Within HSE06 hybrid DFT, Ca3Al2GaSi2NbO14 (C2, no. 5) (remark: doubtful: it includes the strain energy of another functional's geometry) is found to have a formation energy referenced to the P321 phases of Ca3Al3Si2NbO14 and Ca3Ga3Si2NbO14 of 0.494 meV atom⁻¹.